When RbBeAs (C2/m, monoclinic) is calculated with r²SCAN+rVV10, the electron mass (along b) is 0.46 m_e, the electron mass (at 20° from [101]) is 0.47 m_e and the electron mass (at 21° from [10−1]) is 2.2 m_e.
We ran r²SCAN+U on CaCo3O(PO4)3 (P21/m) and found that its electron mass (along b) is 6.9 m_e.